Simulation summary

compound	symmetry	case	functional	remark	result
polar orthorhombic (Pca21) ZrO2	-	(011) film at +1% biaxial strain, uniform polarization reversal with the polar and spacer layers swapping roles	r2SCAN+rVV10	not checked against measurements	ferroelectric switching barrier 44.1 meV per formula unit; Psp (half the switching charge along c) 51.0 μC/cm2; spontaneous polarisation normal to the film surface, Ps,⊥ 35.6 μC/cm2
Al0.25Ga0.75N with Si3N4 films on its polar faces	-	Si atom (bonded to 3 N at 1.76 to 1.86 Å and 1 Si at 2.48 Å; 1.8 Å from the defect's centre; 4.7 Å into the amorphous Si3N4 from the interface at the metal face (0001) of Al0.25Ga0.75N) at an N vacancy (charge -1; 5.3 Å into the amorphous Si3N4 from the interface at the N face (000-1) of Al0.25Ga0.75N) in a stack	r2SCAN ΔSCF on HSE06 geometries	atoms' shifts narrowly missed their lab check; one small model of the interface; the frozen core made Si's shifts 12% too large in test molecules	defect-induced shift in the Si 2p binding energy of the same atom -2.11 eV
magnesia	Fm-3m, cubic	N-Sc pair (NO–ScMg), ground-state structure at each charge state q	DD-r2SCAN	the pair may not be bound; not checked against measurements	(2+/1+) thermodynamic transition level above the valence band edge 1.39 eV; pressure dependence of the (+2/+1) level above EV, d(ET − EV)/dP -21 meV/GPa; d(EC − ET)/dp, +2/+1 level 85 meV/GPa
4H-SiC	P63mc	S on C's site next to S on C's site, 4H polytype, charge +1, spin 1/2, on the hexagonal site of C and the quasi-cubic site of C, about Cs symmetry, nucleus: S with 4 Si at 2.17 to 2.55 Å, part of the defect, 3.36 Å from the atom with the most spin	PBEsol on HSE06 geometries	-	³³S quadrupolar coupling constant CQ 9.89 MHz; local spin population from Voronoi analysis 0.002 electrons
pentatitanium trisilicide	P6_3/mcm, hexagonal	interstitial N atom (N_i), lowest-energy site, N coordinated by 6 Ti	r²SCAN	-	lowest of the three local vibrational mode energies of N (host atoms fixed) 55 meV; second-lowest of the three local vibrational mode energies of N (host atoms fixed) 57 meV; ħω_max of the three N modes (fixed host) 57 meV
the reaction MoBr* → Mo* + Br* on Si-terminated hexagonal MoSi2(10-11)	-	-	r2SCAN+rVV10//rev-vdW-DF2	the same calculation in rev-vdW-DF2 missed its lab check; no saddle, and the path may rise further; the top lies below the separated reactants or products	barrier along the proposed path, relative to the adsorbed reactant 0.87 eV
a free-standing (101) film of 6 cation layers cut from tetragonal (P42/nmc) Hf0.5Zr0.5O2	-	indexed on a 3.6 × 3.6 × 5.2 Å cell, Hf and Zr in alternate planes, with 2 H2O taken up on each face per 45 Å² cell	LDA on r2SCAN+rVV10 geometries	not checked against measurements; sensitive to the arrangement of H	absolute electrostatic potential energy difference between the vacuum regions on either side of the slab 0.27 eV
bond cleavage in cyclo[C(CO)CCHCHCH]* yielding cyclo[CCCHCHCH]* and CO* on the Pt(111) slab	-	-	RPBE//rev-vdW-DF2	-	transition-state energy relative to the adsorbed reactant 0.91 eV
low quartz (silicon dioxide)	-	Ga-Li pair (Ga_Si–Li_i), charge +1, spin 1/2, about C1 symmetry, nucleus: Si with 4 O at 1.59 to 1.70 Å, 1.7 Å from the atom with the most spin	HSE	HSE06, which gave the structure, may spread the hole too far; the isotropic part lacks core polarization	²⁹Si isotropic hf coupling (Axx + Ayy + Azz)/3 30.8 MHz; axial spin-dipolar term b of the ²⁹Si A-tensor (A∥ = a_iso + 2b) 0.68 MHz
NH2NH on EtCp-precovered Mo(110) (2.3 EtCp/nm²)	-	A = 1.75 nm²	optB88-vdW//rev-vdW-DF2	the same calculation in rev-vdW-DF2 missed its lab check on clean surfaces; the clean surface's cell may differ in width	change in E_ads with respect to the pristine surface (positive = less strongly bound) 0.72 eV
bixbyite indium(III) oxide	Ia-3, cubic	substitutional Ir on the In site (IrIn), charge +2, spin 1, on the In site with 6 O at a mean 2.18 Å, about Ci symmetry, nucleus: Ir with 6 O at 1.90 to 2.02 Å, part of the defect and with the most spin	PBEsol on HSE06 geometries	transition-metal guests' couplings missed their lab check; the orbital term is left out, and may be large; the isotropic part lacks core polarization	anisotropic ¹⁹³Ir hyperfine constant b (A∥ = a + 2b) 9.06 MHz
monoclinic (P21/c) HfO2 with Y on 12.5% of the cation sites, Ge on 6.25% of the cation sites and compensating vacancies on 3.12% of the O sites	-	stress-free, one quasi-random Hf26Y4Ge2O62 cell	HSE	not checked against measurements	mean optical dielectric constant 4.12
HCHO(a) → HCO(a) + H(a) on Ru(0001) precovered with 0.6 p-cymene/nm²	-	1.59 nm² cell, cymene: p-cymene	r2SCAN+rVV10//rev-vdW-DF2	the same calculation in rev-vdW-DF2 missed its lab check on clean surfaces' barriers; the clean surface's cell may differ in width	ΔΔE_TS (covered − clean, each vs. gas phase) -0.06 eV
pristine monoclinic HfO2(-111)	-	one impact of a neutral 25 eV Xe atom, θi = 0°, aimed at a spot 0.1 Å from the highest-lying Hf atom, trajectory line 1.69 Å from O lying at the top and 0.10 Å from Hf lying 0.9 Å below the top, T = 0 K, depth counted down from the host's highest atom, negative above it	r2SCAN molecular dynamics	the total energy wasn't well conserved; one trajectory, not a mean	Ek(projectile) at t = 73.1 fs 1.39 eV; Ek(projectile) at t = 107.8 fs 2.43 eV; Ek(projectile) at t = 140.1 fs 2.57 eV; Ek(projectile) at t = 171.7 fs 2.59 eV
wurtzite AlN	P63mc	Re on Al's site, net spin 1 μB at charge +3 and 2 μB at charge +2	HISS	such values missed their lab check	Franck–Condon shift dFC in charge state +3, from the geometry of charge state +2 0.83 eV; HR factor, q = +3, starting at the q = +2 geometry 13; effective phonon energy ħΩ in charge state +3, along the +3/+2 configuration coordinate 57 meV; Franck–Condon shift dFC in charge state +2, from the geometry of charge state +3 0.85 eV; HR factor, q = +2, starting at the q = +3 geometry 13; effective phonon energy ħΩ in charge state +2, along the +3/+2 configuration coordinate 56 meV
clean Ir(111)	-	C atom (bonded to 2 H, and to 2 Ir of the surface) of intact adsorbed CH2, at a coverage of 0.98/nm²	PBEsol ΔSCF on r2SCAN+rVV10 geometries	at best metastable, as a reacted form is lower	C 1s binding energy (referenced to the Fermi level, calibrated to one measured line) 283.18 eV
amorphous InGaZnO4 with a low mass density of 5.24 g cm⁻³	-	O atom (bonded to 2 In, 1 Ga and 1 Zn; 2.61 Å from the defect) at an O vacancy with one H 2.5 Å away (charge -1; as H on metal; the missing O was bonded to 2 In and 2 Zn; the metals nearest to the vacant site are In at 1.7 Å, Zn at 1.8 Å, In at 2.1 Å, Zn at 2.3 Å and Ga at 3.4 Å)	r²SCAN	such values missed their lab check; a learned potential made the glass; it may ionize in a larger cell; metals trap two of the electrons, and in HSE06 such forms are almost never as stable as charge +1	¹⁷O NMR quadrupolar coupling parameter C_Q -3.17 MHz; ηQ 0.41
non-polar orthorhombic HfO2 (space group Pbcn) doped with 12.5 cat.% Ti	-	in-plane lattice fixed to the polar phase's (001) plane at -2% biaxial strain, most stable orientation of this phase, one Hf28Ti4O64 special quasirandom structure	r2SCAN+rVV10	not checked against measurements	energy relative to the polar orthorhombic Pca2_1 film -12.5 meV per formula unit
previously adsorbate-free (110) face of GaAs loaded with 8.9 HCl per square nanometer	-	cell area 1.35 nm²	r2SCAN+rVV10	a rebuilt layer, which a real surface needn't reach	Q_Bader (mean, before modification) of surface As that ends up bonded to 1 added H -0.73 e; post-modification mean Bader charge of surface As bound to 1 added H -0.30 e; dbb(As–Ga), mean over intact back bonds, before modification, surface As bonded to 1 added H 2.449 Å; avg. As-Ga back bond length, modified surface, intact bonds, surface As with 1 added H 2.441 Å
Ni2Al3 thermal ALD with alternating Ni(CO)4 and Al(C2H5)3 pulses, Ni(CO)4 first, on Al-terminated Ni2Al3(10-11)	-	doses: 10 Pa for 2 s then 100 Pa for 10 s, with 5 s purges	a mean-field microkinetic model on r2SCAN+rVV10//rev-vdW-DF2 (worse than guessing on published processes)	this model missed its lab check; growth from the precursor alone may be false; the model has no sink for the precursor's carbon, so any that stays limits growth; unlimited, CVD-like growth from an endless supply of gas, off the film's composition, with solid C favoured; not yet steady	net Al deposition per ALD cycle at 200 °C 6.6 atoms/nm²; net Ni deposition per ALD cycle at 200 °C 7.7 atoms/nm²
reaction Al(C2H5)2(hfac)* → Al(C2H5)2* + hfac* on Al/Cu-terminated η2-CuAl(001) (axes b < c < a)	-	hfac: hexafluoroacetylacetonate	optB88-vdW//rev-vdW-DF2	the same calculation in rev-vdW-DF2 missed its lab check; a lower path, on which other bonds change too, may exist; only an estimate, as no saddle converged	transition-state energy relative to the adsorbed reactant 1.76 eV; saddle-point energy with respect to the gaseous reactant -1.40 eV
an O vacancy with added F near the interface of SiO2 on the polar faces of 4H-SiC	-	0.7 Å into the amorphous SiO2 from interface 2, the C face, (000-1), of 4H-SiC against SiO2	r²SCAN	one site in one model; its depth differs with its charge; not checked against measurements	energy released on binding a free F atom, with the defect in charge state 0 both before and after 4.94 eV; energy released on binding a free F atom, with the defect in charge state -1 both before and after 6.93 eV; E_bind relative to an isolated F atom (Fermi energy at the 4H-SiC VBM, positive for exothermic binding) 4.94 eV; BE w.r.t. free F atom (positive = bound, midgap EF in 4H-SiC) 4.94 eV; E_bind(F) (isolated-atom reference, exothermic positive, EF = E_CBM of 4H-SiC) 6.15 eV
Ruddlesden-Popper phase Ba4Hf3O10	-	(001)-oriented film, biaxial strain -2%, space group Cmce (No. 64)	DFT-LDA	not checked against measurements	strain-induced energy change ΔE from the zero-stress state 203.9 meV per formula unit; mean in-plane stress σ∥ (tension positive) -6.2 GPa
hydroxylated Y2O3 (bixbyite) (111), 3.1 bridging OH/nm^2	-	reaction OH* + aniline → NHPh* + H2O (surface group's replacement), surface supercell of 1.94 nm²	RPBE//r2SCAN+rVV10	not checked against measurements; a higher saddle may lie on the way; the path ends above the lowest product, and the step's own rise may be far lower; the product isn't quite the equation's	overall activation energy, largest rise from any state to a later one, with desorption included 1.49 eV